At the r2SCAN+rVV10 level, a surface O atom (bonded to 3 Hf; 3.2 Å below the adsorbate-free surface's top heavy atom) beside reacted InMe3 (split into C2H6In (on F) and CH3 (on Hf)) on fluorinated monoclinic HfO2(-111), with 18.3 F per nm² (coverage 0.76 per nm²) (remark: the surface is metastable, as it has a lower form; other products may be lower) shows a minimum bond distance r_min(O–Hf) of 2.02 angstrom and a longest O–Hf bond of 2.10 angstrom.